DFT results

When Ti2GaN in R3m, No. 160 is calculated with PET-OMat-S (machine-learned potential), the bulk modulus K is 149 GPa. In the lab, Ti2GaN (hexagonal, P63/mmc) shows a bulk modulus of 189 GPa (fit to compression data up to about 50 GPa).

We ran HSE06 on Al substituting for Zn in Fr2ZnSe2 in Ibam (1 in 6) and found that its calculated maximum gap around the Fermi energy is 2.458 eV and its calculated HOMO-LUMO energy gap ΔE_HL is 0.000 eV.

When an Ag substitutional on Pb (AgPb) (5-fold site) in Pb3CdS4 in Imm2, No. 44 (1 in 9) is calculated with vdW-DF3-opt2, the ΔE_sub is 1.43 eV.

When the (101) Ru4FeGa5 surface in P4/mmm, No. 123 (11.7 Å film) is calculated with HSE06, the calculated band-gap energy is 0.00 eV.

We ran HSE06 on a neutral In interstitial in ScIn2AlN4 in P3m1 (32-atom cell, from the pure elements) (remark: doubtful: it includes the strain energy of another functional's geometry) and found that its E_form is 7.07 eV.

When Zr3PtRhPdAlIn2 in Pm, No. 6 is calculated with MACE-MPA-0 (machine-learned potential), the Debye temperature (elastic) is 272.4 K.

We ran PBEsol on the (100) U2Pt2In surface in P4_2/mnm, No. 136 (11.1 Å film) (remark: doubtful: the cells may differ in a second way, such as a distortion that only some of them made, so their differences needn't come from the stated change) and found that its net spin moment is 0.71 μB/atom.

We ran HISS on the (110) surface of LiBa2RuO6 in Fm-3m (5.6 Å film) (remark: doubtful: this k-mesh is coarse for a metal) and found that its E_vac − E_CBM is 4.86 eV.